Nb11Os in Immm, 3 GPa
functional: DFT (r2SCAN)
minimum optical phonon frequency ω_min at the Γ point (imaginary modes negative): 115.5 cm^-1

Na2InGaTe4 in I-42m
functional: DFT-PBEsol
minimum optical phonon frequency ω_min at the Γ point (imaginary modes negative): 33.19 cm^-1

In3BN4 in P-43m
functional: hybrid DFT (HSE06)
minimum optical phonon frequency ω_min at the Γ point (imaginary modes negative): 128.2 cm^-1

Sc2HfInC in P4/mmm, +0.5% strain applied along the [110] axis
functional: DFT-PBEsol
minimum optical phonon frequency ω_min at the Γ point (imaginary modes negative): 122.5 cm^-1

SrCaCu2As2 in P-3m1
functional: DFT-PBEsol
minimum optical phonon frequency ω_min at the Γ point (imaginary modes negative): 82.09 cm^-1

Fr3Cs3H2Br4 in C2/m
functional: DFT-PBEsol
minimum optical phonon frequency ω_min at the Γ point (imaginary modes negative): 21.43 cm^-1
orientationally averaged electronic relative permittivity εr,∞: 2.899
zero-frequency electronic refractive index (directional average): 1.703

B2 CoFe in Pm-3m, +2.4% biaxial strain in the (110) plane
functional: MACE-MPA-0 (machine-learned potential)
minimum optical phonon frequency ω_min at the Γ point (imaginary modes negative): 200.0 cm^-1

Ba2BiI in R-3m
functional: DFT-PBEsol
minimum optical phonon frequency ω_min at the Γ point (imaginary modes negative): 54.24 cm^-1